DFT results

crystal, case, functional, "nearest-neighbour Ru–O distance, charge state +5 [angstrom]", "nearest-neighbour Ru–O distance, charge state +3 [angstrom]", "nearest-neighbour Ru–O distance, charge state +2 [angstrom]", "nearest-neighbour Ru–O distance, charge state +1 [angstrom]", "nearest-neighbour Ru–O distance, charge state -1 [angstrom]", "nearest-neighbour Ru–O distance, charge state -2 [angstrom]"
normal spinel magnesium aluminate, point defect Ruᵢ, r2SCAN meta-GGA, 1.90, 2.01, 2.06, 2.07, 2.07, 2.08